amorphous InGaZnO4 (a-InGaZnO4), O atom (bonded to 1 In, 1 Ga and 2 Zn at 1.91 to 2.35 Å), melt-quench model no. 7, without defects by r2SCAN with semicore states (remark: such values missed their lab check; a learned potential made the glass) -> ¹⁷O NMR quadrupolar coupling parameter C_Q -1.24 MHz